When S on O's site in monoclinic HfO2 (space group P21/c) (on the O site with 3 Hf neighbours at a mean 2.08 Å, net spin 0 μB at charge +8 and 1 μB at charge +7) is calculated with HSE06 (remark: it has rearranged away from the named sites; the same atoms are lower as another defect; one charge is never the lowest (negative U); an unsure charge correction; the host also self-traps holes; such energies were too low in their lab check), the vertical optical transition energy for hole ionization at q = +8 is 4.02 eV.